Computed values

GaScO3 (space group C2/m) by r2SCAN meta-GGA -> density ρ 4.59 g/cm3, E_hull (compound itself excluded from the hull) 0 meV per atom, E_coh 6.05 eV atom⁻¹
AuSbTe (space group C2/c) by r2SCAN meta-GGA -> density ρ 8.69 g/cm3, E_hull (compound itself excluded from the hull) -41 meV per atom, E_coh 2.88 eV atom⁻¹
Ag7Mg12Sr2 (space group P-6) by r²SCAN+rVV10 -> density ρ 4.34 g/cm3, E_hull (compound itself excluded from the hull) 40 meV per atom, E_coh 2.42 eV atom⁻¹, electronic density of states at the Fermi level N(E_F) 0.44 per eV per atom
Cr5V4 (space group I4/mmm) by r2SCAN meta-GGA -> density ρ 6.73 g/cm3, E_hull (compound itself excluded from the hull) 55 meV per atom, E_coh 3.96 eV atom⁻¹, electronic density of states at the Fermi level N(E_F) 0.94 per eV per atom
ScAg8As7Se16 (space group P-1) by r²SCANh -> density ρ 6.31 g/cm3, E_hull (compound itself excluded from the hull) 80 meV per atom
TlZr2C (space group P63/mmc) by r2SCAN meta-GGA -> density ρ 8.92 g/cm3, E_hull (compound itself excluded from the hull) -64 meV per atom, E_coh 6.02 eV atom⁻¹, electronic density of states at the Fermi level N(E_F) 0.28 per eV per atom; vs measured: density = 9.17 g/cm³ (M2AX (211 MAX phase), theoretical density from lattice parameters)
Sm3SbO7 (space group Cmcm) by DFT (PBEsol) -> density ρ 7.44 g/cm3
Nb3Sb (space group I-42m) by r2SCAN meta-GGA -> density ρ 8.64 g/cm3, E_hull (compound itself excluded from the hull) 204 meV per atom, E_coh 5.62 eV atom⁻¹, electronic density of states at the Fermi level N(E_F) 0.54 per eV per atom; vs measured: Nb3Sb (β-W, Pm-3n): density = 9.126 g/cm³
Ta31Li32SiO64 (space group Cm) by r2SCAN meta-GGA -> density ρ 9.41 g/cm3, E_hull (compound itself excluded from the hull) 43 meV per atom, E_coh 6.33 eV atom⁻¹
Bi3CuLa5 (space group P63/mcm) by r2SCAN meta-GGA -> density ρ 8.07 g/cm3, E_coh 4.27 eV atom⁻¹, electronic density of states at the Fermi level N(E_F) 0.77 per eV per atom
Cd2HgGd (space group Cmcm) by r2SCAN meta-GGA -> density ρ 10.23 g/cm3, E_hull (compound itself excluded from the hull) 6 meV per atom, E_coh 2.02 eV atom⁻¹, electronic density of states at the Fermi level N(E_F) 0.48 per eV per atom
InPr2Te (space group R-3m) by r²SCAN+rVV10 -> density ρ 6.61 g/cm3, E_hull (compound itself excluded from the hull) 84 meV per atom, electronic density of states at the Fermi level N(E_F) 0.48 per eV per atom
high-temperature hexagonal Al2BaO4 by r2SCAN meta-GGA -> density ρ 4.07 g/cm3, E_hull (compound itself excluded from the hull) -20 meV per atom, E_coh 6.26 eV atom⁻¹; vs measured: Al2BaO4 (P63): density = 3.99 g/cm³
Rh2Mg3Y4 (space group P2/m) by r2SCAN meta-GGA -> density ρ 4.71 g/cm3, E_hull (compound itself excluded from the hull) 23 meV per atom, E_coh 4.08 eV atom⁻¹, electronic density of states at the Fermi level N(E_F) 0.75 per eV per atom
anilite Cu7S4 by HSE06 hybrid DFT -> density ρ 5.54 g/cm3, E_hull (compound itself excluded from the hull) 19 meV per atom; vs measured: density = 5.68 g/cm³ (anilite, X-ray density)
Tl2TeS4 (space group P21/c) by r²SCAN+rVV10 -> density ρ 5.40 g/cm3, E_hull (compound itself excluded from the hull) 91 meV per atom, E_coh 2.94 eV atom⁻¹
Al3Co7 (space group C2/m) by r2SCAN meta-GGA -> density ρ 7.19 g/cm3, E_hull (compound itself excluded from the hull) 32 meV per atom, E_coh 4.66 eV atom⁻¹, electronic density of states at the Fermi level N(E_F) 0.50 per eV per atom
Pd3Ca2Sb4 (space group I4/mmm) by r2SCAN meta-GGA -> density ρ 6.96 g/cm3, E_hull (compound itself excluded from the hull) 20 meV per atom, E_coh 3.73 eV atom⁻¹, electronic density of states at the Fermi level N(E_F) 0.41 per eV per atom
Y2SiTe (space group I41/amd) by r2SCAN meta-GGA -> density ρ 5.03 g/cm3, E_hull (compound itself excluded from the hull) 59 meV per atom, E_coh 5.05 eV atom⁻¹, electronic density of states at the Fermi level N(E_F) 0.12 per eV per atom
SnHgTl2Se4 (space group I-42m) by r2SCAN meta-GGA -> density ρ 7.48 g/cm3, E_hull (compound itself excluded from the hull) -8 meV per atom, E_coh 2.69 eV atom⁻¹; vs measured: density = 7.7871 g/cm³ (tetragonal, X-ray density)
rhombohedral Bi (space group R-3m) by r²SCAN+rVV10 -> density ρ 9.77 g/cm3, E_coh 2.55 eV atom⁻¹, electronic density of states at the Fermi level N(E_F) 0.075 per eV per atom; vs measured: density = 9.8 g/cm³ (A7, 293 K), cohesive energy = 209.6 kJ/mol (enthalpy of atomisation)
La3GaO6 (space group Cmc21) by r2SCAN meta-GGA -> density ρ 6.13 g/cm3, E_hull (compound itself excluded from the hull) -7 meV per atom, E_coh 6.50 eV atom⁻¹
Sn2Ni4Sr (space group I4/mcm) by r2SCAN meta-GGA -> density ρ 7.84 g/cm3, E_hull (compound itself excluded from the hull) 17 meV per atom, E_coh 4.13 eV atom⁻¹, electronic density of states at the Fermi level N(E_F) 0.66 per eV per atom
VHfB4 (space group P6/mmm) by DFT (PBEsol) -> density ρ 8.68 g/cm3, E_hull (compound itself excluded from the hull) 38 meV per atom, electronic density of states at the Fermi level N(E_F) 0.31 per eV per atom
Ta3Ti3N (space group Fd-3m) by r2SCAN meta-GGA -> density ρ 10.62 g/cm3, E_hull (compound itself excluded from the hull) 321 meV per atom, E_coh 6.41 eV atom⁻¹, electronic density of states at the Fermi level N(E_F) 0.95 per eV per atom
Ta16ZrBa7O48 (space group P1) by DFT (PBEsol) -> density ρ 7.13 g/cm3, E_hull (compound itself excluded from the hull) 59 meV per atom
SrGeSe2 (space group Pmc21) by r²SCAN+rVV10 -> density ρ 5.12 g/cm3, E_hull (compound itself excluded from the hull) 42 meV per atom, E_coh 4.15 eV atom⁻¹
Al5V (space group P6322) by r2SCAN meta-GGA -> density ρ 3.41 g/cm3, E_hull (compound itself excluded from the hull) 50 meV per atom, E_coh 3.95 eV atom⁻¹, electronic density of states at the Fermi level N(E_F) 0.47 per eV per atom
Zn2Pd2Sr (space group I4/mmm) by r2SCAN meta-GGA -> density ρ 7.28 g/cm3, E_hull (compound itself excluded from the hull) 15 meV per atom, E_coh 3.17 eV atom⁻¹, electronic density of states at the Fermi level N(E_F) 0.33 per eV per atom
Nb54F (space group P-4m2), no spin by r2SCAN meta-GGA -> density ρ 8.48 g/cm3, E_coh 6.36 eV atom⁻¹, electronic density of states at the Fermi level N(E_F) 1.326 per eV per atom
MoHg11Mg4Se16 (space group Fmm2) by r²SCAN+rVV10 -> density ρ 6.78 g/cm3, E_hull (compound itself excluded from the hull) 133 meV per atom, E_coh 2.48 eV atom⁻¹, electronic density of states at the Fermi level N(E_F) 0.08 per eV per atom
KAu3In4 (space group Pnma) by r2SCAN meta-GGA -> density ρ 8.77 g/cm3, E_hull (compound itself excluded from the hull) 61 meV per atom, E_coh 2.88 eV atom⁻¹, electronic density of states at the Fermi level N(E_F) 0.33 per eV per atom